r²SCAN run on zinc blende InP, substitutional Si on the In site next to the In vacancy, charge -2, atom: P with 3 In at 2.52 to 2.53 Å, 2.2 Å from the defect finished: Bader charge of P (ground state) = -0.67 e, change in the Bader charge of P (from the perfect crystal) = 0.15 e
LAK on r²SCAN geometries run on a-In-Zn-O (cation ratio In:Zn = 1:1), O atom (bonded to 3 In and 1 Zn; 3.44 Å from the defect) at an O vacancy (charge +2; the missing O was bonded to 4 In; nearest metals In at 2.2 Å, In at 2.3 Å, In at 2.4 Å, In at 2.8 Å and Zn at 3.2 Å) (remark: such values missed their lab check; a learned potential made the glass; the sign means little, as η is near 1) finished: quadrupole coupling C_Q of ¹⁷O = -1.79 MHz
PBEsol at r²SCAN's lattice run on 4H-SiC (space group P63mc), substitutional F on the C site next to substitutional vanadium on the Si site, 4H polytype, charge +3, Cs symmetry, atom: the defect's F, with 3 Si as neighbours finished: single-atom (Einstein) wavenumber (stiffest axis, with all other atoms held) = 271 cm-1
RPBE//rev-vdW-DF2 run on reaction SiN(CH3)2* → N(CH3)2* + Si* on Mo/Si-terminated tetragonal MoSi2(110) (remark: not checked against measurements) finished: reaction energy (each species adsorbed separately) = -0.07 eV
B3LYP-D4/C-PCM run on transition state 2 of the ScF2(H2O)-OSc(OH)2(H2O) + HF2⁻ reaction in aqueous solution (Sc–O scission, cluster model of Sc2O3), 3 further explicit waters, etchant at 1 mol/L, a path on which the metal first binds the new group; at this point: Sc-F forms finished: Sc-O distance (bond to the leaving group) = 2.107 Å, magnitude of the imaginary frequency = 68 cm-1, Sc-F distance (forming bond) = 3.400 Å, angle between the forming bond and the bond to the leaving group = 80 degrees
rev-vdW-DF2 run on a bilayer of ZrSSe (S-Zr-Se from the bottom) on ZrS2 in AbC BcA stacking, sites lettered from the bottom, anions in capitals, strained to a common lattice (remark: not checked against measurements) finished: electrostatic potential step (vacuum above minus below) = -22.3 mV, interlayer shear mode of rigid layers = 11.0 cm-1, interlayer breathing mode of rigid layers = 36.1 cm-1
r²SCAN molecular dynamics run on Ru(0001), with a quarter layer of O in hcp hollows (2×2), recoil ejection of O from the surface, 7.612 eV recoil of the topmost O atom (3 O-Ru bonds to the surface) at 25° to the outward normal, random open azimuth, 1.01 nm² supercell, 0 K, one trajectory finished: rise of the O (at 6.8 fs) = 0.56 Å, rise of the O (at 13.69 fs) = 1.02 Å, rise of the O (at 25.16 fs) = 1.56 Å, rise of the O (at 38.81 fs) = 2.02 Å, rise of the O (at 59.79 fs) = 2.54 Å
harmonic transition-state theory on r²SCAN+rVV10//rev-vdW-DF2 run on reaction Ni(Me-amd)2* + H* → Ni(Me-amd)* + HMe-amd* on Al-terminated Ni2Al3(10-11), HMe-amd: N,N'-dimethylacetamidine, Me-amd: N,N'-dimethylacetamidinate (remark: the same calculation in rev-vdW-DF2 missed its lab check on barriers; the saddle is only one stage's, and another may be higher; a lower path, on which other bonds change too, may exist; the barrier may be far too high, as the path may not begin at the reactant's lowest pose; DFT didn't follow the whole path) finished: log10 of the forward rate constant in s⁻¹ (200 °C, per site at unit coverages) = -4.2, log10 of the forward rate constant in s⁻¹ (300 °C, per site at unit coverages) = -1.4, log10 of the forward rate constant in s⁻¹ (400 °C, per site at unit coverages) = 0.7, log10 of the backward rate constant in s⁻¹ (300 °C, per site at unit coverages) = -3.9
RPBE + a Boltzmann size-effect model run on rhombohedral PtCoO2 (space group R-3m), orientation-averaged, single crystal, diffuse surface scattering (p = 0) (remark: not checked against measurements; its bulk resistivity comes from a calculation that missed its lab check) finished: thin-film resistivity at 295 K (5 nm thick) = 1560 μΩ cm, thin-film resistivity at 295 K (10 nm thick) = 1040 μΩ cm, thin-film resistivity at 295 K (20 nm thick) = 744 μΩ cm, thin-film resistivity at 295 K (50 nm thick) = 533 μΩ cm
DD-RSH-CAM run on cubic ordered Mg0.25Zn0.75Se (space group P-43m), substitutional P on the Zn site, alloy with an ordered atomic arrangement finished: zero phonon line (hole capture at charge 0) = 2.02 eV, relaxation energy (hole capture at charge 0) = 1.01 eV, mean phonon energy (hole capture at charge 0) = 21 meV, lower bound on the Huang Rhys factor (hole capture at charge 0) = 47.6, classical barrier to nonradiative capture (hole capture at charge 0) = 0.25 eV, emission peak if radiative (hole capture at charge 0) = 1.01 eV
HSE06 run on monoclinic ZrO2 (space group P21/c), substitutional Ca on the Zr site next to substitutional N on the O site, lowest-energy structure taken separately for each charge (remark: the supercell may bias an open shell's anisotropy; not checked against measurements) finished: transition level above the valence band top at a hydrostatic volume change of -1.5% (+2/+1) = 1.854 eV, transition level above the valence band top at a hydrostatic volume change of +1.5% (+2/+1) = 1.952 eV, transition level above the valence band top at -2% biaxial strain in the (001) plane (+2/+1) = 2.038 eV, transition level above the valence band top at +2% biaxial strain in the (001) plane (+2/+1) = 1.855 eV, transition level above the valence band top at -1% strain under uniaxial stress along [100] (+2/+1) = 1.868 eV, transition level above the valence band top at +1% strain under uniaxial stress along [100] (+2/+1) = 1.939 eV
r²SCAN run on ordered Hf0.5Zr0.5O2 (space group Pc), substitutional N on the O site next to substitutional Sc on the Hf site, polar orthorhombic, layer-by-layer Hf/Zr ordering on (001), defect charge +2, O site (nearest neighbors: 2 Hf at 2.04–2.13 Å, 1 Zr at 2.17 Å) (remark: such values missed their lab check) finished: initial-state O 1s binding-energy shift from the perfect crystal (one atom 3.2 Å from the defect's centre, the higher in value of 2 sorts there) = 0.40 eV, initial-state O 1s binding-energy shift from the perfect crystal (one atom 3.3 Å from the defect's centre) = 0.16 eV, initial-state O 1s binding-energy shift from the perfect crystal (one atom 3.4 Å from the defect's centre) = 0.34 eV, initial-state O 1s binding-energy shift from the perfect crystal (one atom 3.5 Å from the defect's centre, the lower in value of 2 sorts there) = 0.26 eV, initial-state O 1s binding-energy shift from the perfect crystal (one atom 3.5 Å from the defect's centre, the higher in value of 2 sorts there) = 0.50 eV, initial-state O 1s binding-energy shift from the perfect crystal (one atom 4.8 Å from the defect's centre) = 0.47 eV
BEEF-vdW on rev-vdW-DF2 geometries run on bare Ir(111), ordered monolayer of the amine C18H39N (R-NH2 → RNH2*, R = octadecyl), 4.49 molecules per nm², 2 per cell (remark: not checked against measurements; a thicker slab probably binds a little more strongly) finished: reaction energy per molecule (from the uncoated surface and the gas, negative if favourable) = -1.82 eV
HSE06 ΔSCF on r²SCAN+rVV10 geometries run on OH-terminated anatase TiO2(001) (4.7 terminal OH nm⁻²), surface Ti atom (bonded to 5 O, and to O of the adsorbate; 1.5 Å below the adsorbate-free surface's top heavy atom) beside adsorbed atomic O, adsorbed at a surface density of 0.78 × 10¹⁴ per cm² (remark: the real surface's full reconstruction is left out; its calibration, in a metal, may not carry over; a bond of the surface opens; less sure for a transition metal in a compound) finished: core-level Ti 2p3/2 binding energy (from the vacuum level of the adsorbate-free surface, calibrated to one measured line) = 463.37 eV
PBEsol run on Si-substituted Pca2₁ Hf0.25Zr0.75O2, 3.12% of cation sites, σ = 0, single SQS configuration, Zr24Hf7SiO64 (remark: not checked against measurements) finished: lattice constant a = 5.261 Å, lattice constant b = 5.027 Å, lattice constant c = 5.051 Å
r²SCAN run on an O vacancy near the interface of GeO2 on Ge(001), 5.1 Å into the amorphous GeO2 from interface 2, total charge 0, reaction: Ge-Ge + H2O → Ge-OH + H-Ge (remark: one path at one site in one model; may include a change elsewhere in the stack; not checked against measurements) finished: reaction energy (final less initial state) = -0.62 eV
r²SCAN molecular dynamics run on reconstructed amorphous Si3N4 with NH2 and NH, plus 0.9 HCl per nm², recoil ejection of SiCl from the surface, SiCl given 31.97 eV along the outward surface normal as one unit, bound by 3 Si-N bonds, Si 2.31 Å beneath the top atom, 1.16 nm² cell, T = 0 K, one MD run, leaving fragment counted as the kicked atoms and any ligands that stayed on them, without those that detached (remark: a learned potential made the glass) finished: kinetic energy of the departing fragment along the normal (at 5.5 fs) = 29.29 eV, kinetic energy of the departing fragment along the normal (at 11.09 fs) = 24.50 eV, kinetic energy of the departing fragment along the normal (at 16.8 fs) = 21.06 eV, kinetic energy of the departing fragment along the normal (at 23.55 fs) = 18.57 eV, kinetic energy of the departing fragment along the normal (at 30.45 fs) = 16.81 eV, kinetic energy of the departing fragment along the normal (at 37.57 fs) = 15.10 eV
r²SCAN ΔSCF on r²SCAN+rVV10 geometries run on hydroxylated monoclinic HfO2(-111), with 2.3 terminal OH, 2.3 bridging OH and 2.3 H2O per nm², O atom (bonded to H and C, and to Hf of the surface; donating an H bond to O) of intact adsorbed iPrOH, coverage 0.76 per nm² (remark: not checked against measurements) finished: core-level O 1s binding-energy shift (relative to O bonded to H and C in gaseous iPrOH) = -0.47 eV, initial-state part of the O 1s shift (relative to O bonded to H and C in gaseous iPrOH) = 1.43 eV, final-state (screening) part of the O 1s shift (relative to O bonded to H and C in gaseous iPrOH) = -1.90 eV
LAK on r²SCAN geometries run on a-Ga-Zn-O (cation ratio Ga:Zn = 5:1), Ga atom (bonded to 4 O; 2.57 Å from the defect) at interstitial H (charge -1; as a hydroxyl; nearest metals Ga at 2.4 Å, Ga at 2.5 Å, Ga at 2.6 Å, Ga at 2.6 Å and Ga at 2.9 Å) (remark: such values missed their lab check; a learned potential made the glass; metals trap two of the electrons; includes a lasting rearrangement of the glass) finished: quadrupole coupling C_Q of ⁷¹Ga = 13.1 MHz
r²SCAN+rVV10 on rev-vdW-DF2 geometries run on bare tetragonal SrTiO3(001), SrO-ended, ordered monolayer of the carboxylic acid C7H6O2 (R-COOH → RCOO* + H*, R = phenyl, H* on a surface anion), Γ = 3.3 molecules nm⁻², 1/cell (remark: not checked against measurements) finished: reaction energy per molecule (from the uncoated surface and the gas, negative if favourable) = -2.73 eV
r²SCAN run on a-In-Ga-O (cation ratio In:Ga = 1:5), O atom (bonded to 2 In and 1 Ga; 3.45 Å from the defect) at an O vacancy with one H 2.9 Å away (charge -1; as H on metal; the missing O was bonded to 4 Ga; the metals nearest to the vacant site are Ga at 1.4 Å, Ga at 1.5 Å, Ga at 2.4 Å, Ga at 3.5 Å and Ga at 3.8 Å) (remark: such values missed their lab check; a learned potential made the glass; metals trap two of the electrons, and in HSE06 such forms are almost never as stable as charge +1) finished: quadrupole coupling C_Q of ¹⁷O = 5.19 MHz, field-gradient asymmetry η = 0.35
PBE0-D3(BJ)//ωB97X-D3(BJ) run on gaseous CuO, name: copper monoxide finished: adiabatic electron affinity = 1.41 eV
r²SCAN (VASP) run on Si (space group Fd-3m), interstitial Li at the coherent twin boundary on (111), charge +1 (remark: not checked against measurements) finished: segregation energy (on the lowest site in the fault, negative if bound) = -0.133 eV
HSE06 run on Fe adatom on free-standing monolayer h-BN finished: most stable charge with Fermi level in mid gap = 0.00 e, highest stable charge = 1 e, lowest stable charge = -1 e
r²SCAN run on amorphous indium gallium zinc oxide with an atomic ratio of In:Ga:Zn = 1:3:6, In atom (bonded to 5 O; 3.01 Å from the defect) at an O vacancy holding one H (charge +1; as H on metal; the missing O was bonded to 3 In and 1 Zn; nearest metals In at 2.2 Å, In at 2.5 Å, Zn at 2.5 Å, In at 2.5 Å and In at 3.0 Å) (remark: such values missed their lab check, which had only other elements; a learned potential made the glass) finished: quadrupole coupling C_Q of ¹¹⁵In = -184 MHz, field-gradient asymmetry η = 0.65
rev-vdW-DF2 on r²SCAN+rVV10 geometries run on single Br atom on free-standing 1L h-BN with a 5-7-7-5 Stone–Wales defect, from-above landing site, relaxed defect with distinguishable upper and lower sides (remark: bonds of the sheet break open; new bonds form within the sheet; the atom heals the defect) finished: net spin moment = 1 μB
r²SCAN+rVV10 run on SiO2(101) (α-cristobalite, 4.9 single silanols/nm²), loss peak (mostly the O-H stretch of OH bonded to Si) in the infrared difference spectrum (after less before, reacting groups only, field normal to the surface, 20 cm-1 line width) of the step O-SiMe3* + InMe3 → O-InMe2* + SiMe4 (earlier: SiMe3(NMe2) binds at O-H and loses NMe2 as HNMe2), in-plane cell area of 1.6 nm² (remark: such values missed their lab check in r2SCAN+rVV10; the product may have lower forms) finished: harmonic wavenumber = 3783 cm-1
HSE06 on r²SCAN geometries run on amorphous indium gallium zinc oxide with an atomic ratio of In:Ga:Zn = 1:4:1, Ga atom (bonded to 6 O at 1.88 to 2.20 Å), quenched sample no. 7, free of defects (remark: such values missed their lab check; a learned potential made the glass; the sign means little, as η is near 1) finished: quadrupole coupling C_Q of ⁷¹Ga = -19.6 MHz
RPBE on rescaled rev-vdW-DF2 geometries run on substitutional Rh impurity at a lattice site 4.5 Å beneath the (0001) surface of Ti (remark: the same calculation in rev-vdW-DF2 missed its lab check on pure metals; magnetic, but relaxed without spin) finished: substitution energy (Rh taken from solid Rh, Ti returned to solid Ti) = -0.99 eV
r²SCAN run on zinc blende GaP, substitutional O on the P site next to a H interstitial defect, net charge 0 e (remark: such values missed their lab check, which had only other elements; one k-point can split like atoms by about 0.3 eV) finished: initial-state Ga 2p binding-energy shift from the perfect crystal (one atom 6.0 Å from the defect's centre) = -0.16 eV
all-electron r²SCAN ΔSCF on r²SCAN+rVV10 geometries run on gaseous propane (C3H8), C atom (bonded to 2 H and 2 C), isolated gas-phase molecule finished: core-level C 1s binding-energy shift (relative to C bonded to 4 H in gaseous CH4) = -0.18 eV
rev-vdW-DF2 run on the reaction MoBr4* → MoBr3* + Br* on Si-terminated Mo3Si(110) precovered with 5.9 I per nm², 1.35 nm² cell finished: Mo-Br distance in the transition state (breaking bond) = 3.79 Å, magnitude of the transition state's imaginary frequency (rigid slab) = 10 cm-1, net Bader charge on the adsorbate in the transition state = -0.33 e, zero-point correction to the forward barrier = 0.00 eV